Calculated properties

PBEsol run on Mg2Ni3Ga (space group #166), neutral V_Mg defect, 24-site supercell finished: mean outward shift of the defect site's first shell of neighbours = -0.024 Å, largest shift of a host atom = 0.621 Å
PBEsol run on In2AlPSb2 (space group P3m1), neutral In-on-Al antisite, 24-atom cell finished: mean outward shift of the defect site's first shell of neighbours = 0.129 Å, largest shift of a host atom = 0.161 Å
PBEsol run on Zr3Si3N8 (space group R3), neutral N vacancy (next to 3 Si), 28-atom cell finished: mean outward shift of the defect site's first shell of neighbours = 0.017 Å, largest shift of a host atom = 0.178 Å
PBEsol run on Y2Sc2AlPN4 (space group #44), neutral V_Y defect (site 2 of 2), 30-site supercell finished: mean outward shift of the defect site's first shell of neighbours = 0.148 Å, largest shift of a host atom = 0.513 Å
PBE+D3(BJ) run on ordered Sn0.5Ge0.5S0.5Se1.5 (space group #6), neutral Sn_Ge defect (next to 1 S and 5 Se), 24-site supercell finished: mean outward shift of the defect site's first shell of neighbours = 0.091 Å, largest shift of a host atom = 0.104 Å
rev-vdW-DF2 run on ordered W0.25Mo0.75Te2 (space group #25), neutral V_Mo defect (site 3 of 3), 24-site supercell finished: mean outward shift of the defect site's first shell of neighbours = -0.077 Å, largest shift of a host atom = 0.247 Å
PBEsol run on KFeSe2 (space group #15), neutral V_Se defect, 32-site supercell finished: mean outward shift of the defect site's first shell of neighbours = 0.277 Å, largest shift of a host atom = 0.315 Å
PBE run on Bi2RuFeO6 (space group #146), neutral V_O defect (4-fold site), 30-site supercell (remark: not the ground state; doubtful) finished: mean outward shift of the defect site's first shell of neighbours = -0.167 Å, largest shift of a host atom = 0.365 Å